{"compound": "HfTiMoSi6", "space_group": "P2", "system": "neutral Hf-on-Mo antisite, 36-atom cell", "method": "r2SCAN", "average outward displacement of the defect's nearest neighbors [angstrom]": 0.048, "maximum host-atom displacement [angstrom]": 0.074}
{"compound": "Mo2Ta2Se5Te3", "space_group": "#1", "system": "neutral v_Ta (next to 5 Se and 1 Te), supercell of 24 atoms", "method": "TM", "density of states N(E) averaged over approximately EF ± 0.4 eV [states/eV per atom]": 0.319}
{"compound": "chalcopyrite silver indium sulfide", "space_group": "#122", "system": "vanadium at the Ag position, with 25% vanadium", "method": "LDA", "remark": "doubtful: the moment doesn't fit the electron count, so bands are partly filled on this k-mesh", "net spin magnetisation per cell [μB]": 3.272, "largest local spin magnetic moment μ_spin [μB]": 2.341}
{"compound": "MgTl2SiSe4", "space_group": "I-42m", "method": "AM05", "wavenumber of the lowest-lying optical phonon at the Brillouin zone centre (negative if imaginary) [cm^-1]": 19.98}
{"compound": "RuIr3", "space_group": "R-3m", "system": "(11-20) surface, 5.4 Å film", "method": "PBEsol", "work function Φ [eV]": 4.96}
{"compound": "Bi4In3AlRb4H4", "space_group": "#156", "method": "PBEsol", "volume [Å³/atom]": 29.5}
{"compound": "TaMo5", "space_group": "C2/m", "method": "SOGGA", "calculated band gap [eV]": 0.00}
{"compound": "Zr4S7Se", "space_group": "Cm", "system": "sheet, 1 layer", "method": "TASK", "calculated minimum direct band gap [eV]": 1.814}